rev-vdW-DF2 gives CHCHCH* on Al/Cu-terminated θ-CuAl2(101) (remark: the surface itself rearranges) a shortest bond from adsorbate C to surface Al of 2.00 Å, a shortest bond from adsorbate C to surface Cu of 2.11 Å, a C-H bond length within the adsorbate of 1.10 Å and a longest C-C bond length within the adsorbate of 1.43 Å.
rev-vdW-DF2 predicts that CH2C adsorbed on Al/Cu-terminated η2-CuAl(001) (axes b < c < a) has a shortest bond from adsorbate C to surface Al of 2.03 Å, a C-C bond length within the adsorbate of 1.34 Å and a C-H bond length within the adsorbate of 1.10 Å.
rev-vdW-DF2 predicts that cyclic C(CHC)CHCHCHCH adsorbed on Al-terminated Ni2Al3(10-11) has a shortest bond from adsorbate C to surface Al of 2.00 Å and a longest C-C bond length within the adsorbate of 1.50 Å.
rev-vdW-DF2 predicts that CH3N(CH3)CH2CH2NCH2 adsorbed on the Al-terminated NiAl(100) surface has a shortest bond from adsorbate C to surface Al of 2.09 Å, a shortest bond from adsorbate N to surface Al of 1.96 Å, a longest C-N bond length within the adsorbate of 1.51 Å and a C-C bond length within the adsorbate of 1.53 Å.
rev-vdW-DF2 predicts that CH3 adsorbed on Al-terminated Al3Ti(110) precovered with 12.1 C per nm² (1.4 nm² cell) (remark: the surface itself rearranges; the layer rearranges into a lower form than its reference; the search may have missed a lower arrangement of the layer; may include a further rebuilding of the surface) has a shortest bond from adsorbate C to surface Al of 2.06 Å and a longest C-H bond length within the adsorbate of 1.11 Å.
rev-vdW-DF2 gives Ru(acac)2(CO)2 adsorbed on Al-terminated RuAl(100) precovered with 1.9 acac per nm² (1.61 nm² cell, acac: acetylacetonate) (remark: an adsorbed state may be short-lived) a shortest bond from adsorbate C to surface Al of 2.54 Å and a longest Ru-C bond length within the adsorbate of 2.33 Å.
r2SCAN+rVV10 predicts that Al(111) with adsorbed HCOOH and no other surface species or termination layer (coverage 0.91 × 10¹⁴ cm⁻², molecular state) has a shortest bond from adsorbate C to surface Al of 2.09 Å, a shortest bond from adsorbate O to surface Al of 1.80 Å, a largest change in C-O bond length on adsorption of 0.215 Å, a largest change in C-H bond length on adsorption of -0.003 Å and a largest change in O-H bond length on adsorption of 0.001 Å.